Simulation summary

Q: What does HSE06 give for Ba<sub>4</sub>Au<sub>3</sub> (space group C2/m)?
A: The density of states within about 0.4 eV of the Fermi energy is 0.598 states/eV per atom, the modulus of rigidity (Hill average) is 8.19 GPa, the aggregate Young's modulus Y (VRH) is 21.45 GPa, the ν (Hill average) is 0.309, the longitudinal sound velocity v<sub>l</sub> (polycrystalline) is 2.184 km s⁻¹ and the isotropic aggregate V<sub>S</sub> is 1.147 km s⁻¹.

Task: estimate the PBEsol result for a neutral La vacancy (VLa) in CaLaCo<sub>4</sub> (space group F-43m) (calculated in a cell of 24 atoms).
Answer: density of states within about 0.4 eV of the Fermi energy 1.392 states/eV per atom, spin polarization around the Fermi energy -59.45 %, cell spin magnetic moment 16.46 μ_B and max. atomic spin moment m<sub>s</sub> 1.374 μ_B

Q: What does r2SCAN give for a neutral B interstitial (B<sub>i</sub>) in ScTi<sub>2</sub>Pt<sub>9</sub> (space group P4/mmm) (calculated in a cell of 24 atoms)?
A: The density of states within about 0.4 eV of the Fermi energy is 0.702 states/eV per atom.

Q: What does HSE06 give for Pd incorporated on the Ni sublattice (PdNi) in SrRuNiSi<sub>2</sub> (space group I-4m2) (1 out of 5)?
A: The density of states within about 0.4 eV of the Fermi energy is 0.268 states/eV per atom.

Task: estimate the N12 result for ScPd6Sb (space group P4/mmm).
Answer: density of states within about 0.4 eV of the Fermi energy 0.431 states/eV per atom

Q: What does PBEsol give for a neutral La vacancy (next to 3 Bi and 3 Te) in La8Bi4SbTe3 (space group R-3m) (32-atom cell)?
A: The density of states within about 0.4 eV of the Fermi energy is 0.315 states/eV per atom.

Task: estimate the LDA result for Hf<sub>5</sub>Te<sub>4</sub> (space group I4/m).
Answer: density of states within about 0.4 eV of the Fermi energy 0.589 states/eV per atom

Task: estimate the r2SCAN result for HfTaSi2C4 (space group P3m1).
Answer: density of states within about 0.4 eV of the Fermi energy 0.245 states/eV per atom

Task: estimate the HSE06 result for C substituting for N in Zr3AlN2 (space group P63/mmc) (1 in 12).
Answer: density of states within about 0.4 eV of the Fermi energy 0.359 states/eV per atom

Q: What does rev-vdW-DF2 give for neutral antisite Ta on the Ti sublattice (TaTi) (site 1 of 2) in Ti<sub>3</sub>Ta<sub>2</sub>NbRu<sub>6</sub> (space group I4/mmm) (calculated in a cell of 24 atoms)?
A: The density of states within about 0.4 eV of the Fermi energy is 1.177 states/eV per atom.

Task: estimate the PBEsol result for SrAs<sub>3</sub> (space group C2/m).
Answer: density of states within about 0.4 eV of the Fermi energy 0.160 states/eV per atom

Task: estimate the HSE06 result for neutral antisite Ti on the Rh sublattice (TiRh) (site 1 of 2) in Ti<sub>2</sub>FeRh<sub>2</sub>CuAl<sub>2</sub> (space group P-4m2) (calculated in a cell of 32 atoms).
Answer: density of states within about 0.4 eV of the Fermi energy 0.274 states/eV per atom, spin polarization around the Fermi energy -5.55 %, cell spin magnetic moment 3.975 μ_B and max. atomic spin moment m<sub>s</sub> 1.549 μ_B

Task: estimate the mTASK result for a neutral Nb vacancy (VNb) in YNbAsO (space group P4/nmm) (calculated in a cell of 32 atoms).
Answer: density of states within about 0.4 eV of the Fermi energy 0.253 states/eV per atom

Task: estimate the r2SCAN result for a neutral Cd vacancy (VCd) in CdPd<sub>3</sub>O<sub>4</sub> (space group Pm-3n) (calculated in a cell of 32 atoms).
Answer: density of states within about 0.4 eV of the Fermi energy 0.263 states/eV per atom

Task: estimate the r2SCAN result for Pt<sub>4</sub>Cu (space group C2/m) (remark: doubtful: the average over energy may be far from the value at the Fermi level itself, and can even change the other way).
Answer: density of states within about 0.4 eV of the Fermi energy 1.047 states/eV per atom

Q: What does r2SCAN give for W incorporated on the Mo sublattice (WMo) in MoMn<sub>2</sub>Ga (space group P4/mmm) (with 25% tungsten) (remark: doubtful)?
A: The density of states within about 0.4 eV of the Fermi energy is 0.740 states/eV per atom, the spin polarization around the Fermi energy is 39.23 %, the cell spin magnetic moment is 19.46 μ_B and the max. atomic spin moment m<sub>s</sub> is 2.879 μ_B.

Q: What does WC give for Cu3SbSe4 (space group I-42m)?
A: The density of states within about 0.4 eV of the Fermi energy is 0.403 states/eV per atom.

Q: What does r2SCAN give for a neutral Ba vacancy in Ba2ScPd4Sb3 (space group P-4m2) (30-atom cell)?
A: The density of states within about 0.4 eV of the Fermi energy is 0.549 states/eV per atom.

Task: estimate the optB88-vdW result for a neutral C interstitial (C<sub>i</sub>) in Pd<sub>6</sub>Sn<sub>2</sub>P (space group P31m) (calculated in a cell of 27 atoms).
Answer: density of states within about 0.4 eV of the Fermi energy 0.356 states/eV per atom

Task: estimate the r2SCAN+rVV10+SOC result for Hf2V3Co (space group R-3m).
Answer: density of states within about 0.4 eV of the Fermi energy 0.890 states/eV per atom

Q: What does r2SCAN+rVV10 give for Ge incorporated on the Si sublattice (GeSi) in Sc<sub>3</sub>SiC (space group Pm-3m) (1 out of 8)?
A: The density of states within about 0.4 eV of the Fermi energy is 0.419 states/eV per atom.

Task: estimate the LDA result for Nb<sub>3</sub>Mo<sub>5</sub> (space group Im-3m).
Answer: density of states within about 0.4 eV of the Fermi energy 0.573 states/eV per atom

Task: estimate the BEEF-vdW result for Mo3MnGa2C2 (space group P3m1).
Answer: density of states within about 0.4 eV of the Fermi energy 0.551 states/eV per atom, spin polarization around the Fermi energy -16.14 % and max. atomic spin moment m<sub>s</sub> 2.139 μ_B

Q: What does r2SCAN+D3(BJ) give for Li incorporated on the Zn sublattice (LiZn) in BaAg<sub>2</sub>Zn<sub>2</sub> (space group I4/mmm) (1 out of 10)?
A: The density of states within about 0.4 eV of the Fermi energy is 0.471 states/eV per atom.

Task: estimate the HISS result for K incorporated on the La sublattice (KLa) (9-fold site) in La<sub>8</sub>As<sub>5</sub>P (space group I-4) (1 out of 16).
Answer: density of states within about 0.4 eV of the Fermi energy 0.650 states/eV per atom

Q: What does PBEsol give for a neutral Ge vacancy in Co2GaGe (space group Fm-3m) (32-atom cell)?
A: The density of states within about 0.4 eV of the Fermi energy is 0.617 states/eV per atom, the spin polarization around the Fermi energy is 19.51 % and the max. atomic spin moment m<sub>s</sub> is 0.465 μ_B.

Q: What does PBEsol give for In incorporated on the Mg sublattice (InMg) in MgZrCo<sub>4</sub> (space group F-43m) (1 out of 4)?
A: The density of states within about 0.4 eV of the Fermi energy is 1.232 states/eV per atom, the spin polarization around the Fermi energy is -42.34 % and the max. atomic spin moment m<sub>s</sub> is 0.861 μ_B.

Q: What does r2SCAN give for a neutral Nb vacancy (Vac<sub>Nb</sub>) in Nb<sub>2</sub>VSi<sub>2</sub> (space group P4/mbm) (calculated in a cell of 30 atoms)?
A: The density of states within about 0.4 eV of the Fermi energy is 0.553 states/eV per atom.

Q: What does optB88-vdW give for a neutral Al vacancy in ZrNbAl4 (space group F-43m) (24-atom cell)?
A: The density of states within about 0.4 eV of the Fermi energy is 0.331 states/eV per atom.

Q: What does LDA give for vanadium incorporated on the Ti sublattice (next to 8 Al, 1 Ta and 3 Ti) in Ti<sub>5</sub>TaAl<sub>6</sub> (space group Cmmm) (1 out of 15)?
A: The density of states within about 0.4 eV of the Fermi energy is 0.804 states/eV per atom.

Q: What does r2SCAN give for Ru incorporated on the Co sublattice (RuCo) (site 6 of 8) in Co<sub>4</sub>Ni<sub>2</sub>Cu (space group P3m1) (with 12.5% ruthenium)?
A: The density of states within about 0.4 eV of the Fermi energy is 0.872 states/eV per atom, the spin polarization around the Fermi energy is -55.17 % and the max. atomic spin moment m<sub>s</sub> is 2.006 μ_B.

Q: What does r2SCAN give for In substituting for Ge in Sr2Pt3Al4Ge (space group P-4m2) (1 in 4)?
A: The density of states within about 0.4 eV of the Fermi energy is 0.462 states/eV per atom.